First-principles data

formula; space group; case; theory; remark; result
NiAs-type titanium monosulfide (20-21) surface; -; -; GGA-PBEsol; -; work function φ 3.42 eV
Ba3Bi2Se6; C2/m; neutral vacancy on the Se sublattice (VSe), Se-rich growth conditions; r2SCAN+rVV10; -; formation enthalpy 2.43 eV
BaBi2Ta2O9; I4/mmm; (310) surface; r2SCAN meta-GGA; -; surface energy 0.98 J/m^2
ordered Gd3Ta0.25Nb0.75O7; C2/m; -; r2SCAN meta-GGA; the magnetic order is undecided; total magnetic moment per atom 0.64 μ_B/atom
zinc-blende Ge0.5Si0.5; F-43m; Fe substituting for Si (FeSi); the study of a defect (r2SCAN, against HSE06's band edges); -; defect formation energy E_f (EF at midgap, most favorable chemical potentials) 2.91 eV
NaTlBi4 (001) surface; Cmcm; -; r2SCAN+rVV10; -; surface energy 0.36 J/m^2
Ba5Ga4Se10; Cmme; (110) surface; r2SCAN meta-GGA; -; surface energy 0.35 J/m^2
lammerite (copper(II) arsenate); -; neutral vacancy on the O sublattice (VO), O-rich growth conditions; r2SCAN meta-GGA; -; formation enthalpy 1.97 eV